HSE predicts that trigonal MoMgLiCl₆ [P-31c, no. 163] has a calculated Eg of 3.63 eV.
HSE predicts that rhombohedral CdMgO₂ [R-3m, no. 166] has a calculated Eg of 2.93 eV.